Simulation summary

Crystal & Symmetry & System & Functional & Result & measured \\
\hline
Ti$_3$Nb$_2$Mo & C2/m & - & r2SCAN meta-GGA & magnetic moment 0.0 μB per atom & - \\
Cd$_3$PCl$_3$ & Pm & - & r2SCAN meta-GGA & shear modulus 6 GPa; Young's modulus 17 GPa & - \\
BaH(OH) & P4/nmm & - & HISS & calculated band gap by HISS 4.35 eV; calculated excess of the least direct gap over the band gap by HISS 0.00 eV & - \\
Au$_5$Pd$_6$Nd & Immm, No. 71 & - & r2SCAN, with independent particles & film's extinction coefficient k at 193 nm 1.66; film's refractive index n at 193 nm 1.39 & - \\
Tm2S3 & Pnma & - & r2SCAN+rVV10 & density 7.09 g/cm³; energy above competing phases -32 meV/atom & density 6.83 g/cm³ (III, Sb2S3 type, single crystal, directly measured density) \\
MgCdTeS & R3m & - & HSE06 hybrid DFT & calculated least direct gap 1.61 eV & - \\
MnCo$_5$Ga$_6$ & Immm & - & r2SCAN meta-GGA & shear modulus 69 GPa; Young's modulus 183 GPa & - \\
AcMg$_2$Cu & Cmcm & - & r2SCAN meta-GGA & calculated band gap 0.0 eV & - \\
Sr$_4$PdO$_6$ & R$\bar{3}$c & - & r2SCAN meta-GGA & volume 15 Å³ per atom & - \\
AgNiF$_6$ & P$\bar{1}$ & - & r2SCAN meta-GGA & largest atomic moment 0.55 μB; magnetisation 0.12 T; lead of parallel spins over the best other order 3 meV per magnetic atom & - \\
BiPtTe & P2$_1$3 & - & r2SCAN meta-GGA & ratio of the second-greatest to the greatest of the three principal plasma energies 1; share of sunlight that a flat surface absorbs 45 %; transmittance of daylight through a film 200 nm thick 0.00 %; plasmonic quality −ε1/ε2 at 555 nm 0.00; reflectance at 555 nm 52 %; contrast of the reflectance between polarisations at 555 nm 0 points & - \\
Ag$_2$AlBS$_4$ & I$\bar{4}$ & - & G₀W₀@r2SCAN & complexity factor of the electrons by G0W0 0.9; assured complexity factor of the electrons by G0W0 0.9; assured density-of-states mass of the electrons by G0W0 0.24 mₑ & - \\
CdBe4Te5 & I-4 & carriers: holes, per-atom: 0.1 & r2SCAN meta-GGA & superconducting temperature with 0.1 holes per atom in r2SCAN 1.5 K; superconducting temperature by anisotropic theory with 0.1 holes per atom in r2SCAN 1.5 K; electron-phonon coupling λ with 0.1 holes per atom in r2SCAN 0.48; logarithmic mean energy of the phonons that couple with 0.1 holes per atom in r2SCAN 17.3 meV & - \\
ScNiCu & Cmcm & - & r2SCAN meta-GGA & root-mean-square Fermi velocity 3.81 10⁵ m/s; plasma frequency along a 4.43 eV; plasma frequency along b 3.71 eV; plasma frequency along c 4.45 eV & - \\
FeNi$_2$B & Pnma & - & r2SCAN meta-GGA & magnetic moment 0.8 μB per atom & - \\
tokyoite (Ba$_2$MnV$_2$O$_8$(OH)) & - & - & r2SCAN+U & density 4.66 g/cm³; energy above competing phases -21 meV/atom & - \\
Zn$_3$GaAlO$_6$ & R3m & - & r2SCAN meta-GGA & lattice thermal conductivity in its best direction at 300 K by the Boltzmann equation in r2SCAN 15.93 W/(m K) & - \\
TiMoTc$_2$ & Fm$\bar{3}$m & - & r2SCAN meta-GGA & spin polarisation of the current, negative for the minority spin 0.00 %; lowest plasma frequency of any direction 4.26 eV; highest plasma frequency of any direction 4.26 eV; resistivity times mean free path 17.4 10⁻¹⁶ Ω m²; resistivity times mean free path, along the best axis 17.4 10⁻¹⁶ Ω m²; resistivity times mean free path, along the worst axis 17.4 10⁻¹⁶ Ω m² & - \\
GeMoO$_4$ & I4$_1$md & - & HSE06 hybrid DFT & volume 10 Å³ per atom & - \\
TlBa$_2$FeO$_5$ & Cmc2$_1$ & (112) surface plane & r2SCAN+U & surface energy 0.8 J/m² & - \\
Ti$_5$Mn$_7$ & P$\bar{3}$m1 & - & r2SCAN meta-GGA & calculated band gap 0.0 eV & - \\
Ta3Te4 & P63/m & - & derived from Eliashberg theory (on r2SCAN's linear response, with PBEsol's spin-orbit correction) & depairing current density without defects 7.3 MA/cm² & - \\
Ca$_2$Al$_2$O$_5$ & Ima2 & - & MPB, on r2SCAN with the gap of HSE06 & shortest wavelength at which a waveguide's dispersion is anomalous 591 nm & - \\
W3TeO12 & P1 & - & r2SCAN's bands fitted to HSE06's (with spin-orbit coupling) & band gap of the bands used, in HSE06 with spin-orbit coupling 3.31 eV & - \\